DFT results

r²SCAN on HSE06 geometries predicts that silver replacing hafnium in monoclinic hafnia (space group P2_1/c) (charge 0, spin 1/2, about C1 symmetry, nucleus: Hf with 7 O at 2.04 to 2.26 Å, 2.1 Å from the atom with the most spin) has a net spin on the atom (in its Voronoi cell) of -0.008 electrons. PBEsol on HSE06 geometries gives Fe on Si's site in 3C-SiC (space group F-43m) (3C polytype, charge 0, spin 2, about C3v symmetry, nucleus: Si with 4 C at 1.86 to 1.89 Å, 3.09 Å from the atom with the most spin, mean of 6 alike) (remark: may be spin-contaminated) a net spin on the atom (in its Voronoi cell) of 0.028 electrons.